Simulation summary

4H-ZnS (space group P6_3mc, No. 186), +2% [11-20] uniaxial strain
functional: PBEsol
calculated minimum vertical band gap: 2.046 eV
experiment: unstrained ZnS (4H, P63mc): band gap 3.85 eV

thallium copper sulfide TlCu3S2 (space group P-3m1, No. 164)
functional: r2SCAN
calculated minimum vertical band gap: 0.977 eV

sodium tin phosphide NaSnP (space group P3m1, No. 156)
functional: TASK
calculated minimum vertical band gap: 2.573 eV

Cu3NbS3Se (space group R3m, No. 160)
functional: revPBE0
calculated minimum vertical band gap: 3.766 eV